{"compound": "RbCaAs (rubidium calcium arsenide)", "space_group": "No. 129", "method": "r2SCAN+rVV10", "average Rb vibrational frequency ωav [cm⁻¹]": 60, "average Ca vibrational frequency ωav [cm⁻¹]": 181, "average As vibrational frequency ωav [cm⁻¹]": 120}
{"compound": "Mg14MnCrO16 (magnesium manganese chromium oxide)", "space_group": "No. 47", "method": "r2SCAN+U and HSE06", "electronic dielectric constant": 3.21, "ε_ion": 7.52, "refractive index n": 1.79, "birefringence Δn": 0.011, "sub-gap reflectivity R": 0.080, "electronic polarizability volume [Å³ per formula unit]": 30.8}
{"compound": "LaTeCl", "space_group": "No. 129", "method": "r2SCAN+SOC", "remark": "The undoped crystal's own electrons and holes change the coefficient by 10 μV/K or more up to 10¹⁹ per cm³ at 900 K, and the second set's often at heavier doping and lower temperature too. Those values hang on the gap, and on giving electrons and holes the same relaxation time. r2SCAN usually makes a gap too narrow. HSE06 gives these bands a gap of 0.89 eV", "undoped conductivity σ along lattice vector a divided by scattering time τ at 600 K [×10¹⁸ per Ω m s]": 0.0053, "undoped conductivity σ along lattice vector a divided by scattering time τ at 900 K [×10¹⁸ per Ω m s]": 0.096, "intrinsic c-axis conductivity per unit relaxation time (σc/τ) at T = 600 K [×10¹⁸ per Ω m s]": 0.0029, "intrinsic c-axis conductivity per unit relaxation time (σc/τ) at T = 900 K [×10¹⁸ per Ω m s]": 0.048}
{"compound": "Cs2ZrO3 (cesium zirconium oxide)", "space_group": "No. 63", "method": "DFT (r2SCAN)", "root mean square displacement (RMSD) of Cs along the crystallographic a axis at 298 K [Å]": 0.136, "Cs rms displacement from equilibrium along b, ⟨u_b²⟩^(1/2), at 298 K [Å]": 0.133, "Cs c-axis RMS displacement at 298 K [Å]": 0.151, "root mean square displacement (RMSD) of Zr along the crystallographic a axis at 298 K [Å]": 0.104, "Zr rms displacement from equilibrium along b, ⟨u_b²⟩^(1/2), at 298 K [Å]": 0.092, "Zr c-axis RMS displacement at 298 K [Å]": 0.077}
{"compound": "AlCrF6 (aluminum chromium fluoride)", "space_group": "No. 148", "system": "at 600 K", "method": "r2SCAN+U", "median free path ℓ of the phonons that carry heat [nm]": 12, "median group velocity of heat-carrying phonons [km/s]": 3.6, "median lifetime of heat-carrying phonons [ps]": 2.7}
{"compound": "ZnMnWO6", "space_group": "P42nm", "method": "r2SCAN+U", "largest phonon frequency in the Brillouin zone [cm⁻¹]": 874, "⟨ωph⟩ [cm⁻¹]": 389, "first-moment Debye temperature [K]": 746, "maximum phonon gap [cm⁻¹]": 50, "zero-point vibrational energy (ZPVE) [meV atom⁻¹]": 72.3, "specific heat at constant volume at 298 K [kJ/(kg K)]": 0.413}
{"compound": "CdZnO2 (cadmium zinc oxide)", "space_group": "No. 115", "system": "at 300 K", "method": "DFT (r2SCAN)", "frequency ω at which the normalized cumulative κL of 100 nm grains reaches 50% [cm⁻¹]": 78, "frequency ω at which the normalized cumulative κL of 100 nm grains reaches 90% [cm⁻¹]": 164}
{"compound": "CaAsP2", "space_group": "No. 2", "method": "DFT (r2SCAN)", "√⟨u²⟩ per Cartesian component for Ca at 0 K [Å]": 0.055, "√⟨u²⟩ per Cartesian component for As at 0 K [Å]": 0.043, "√⟨u²⟩ per Cartesian component for P at 0 K [Å]": 0.051}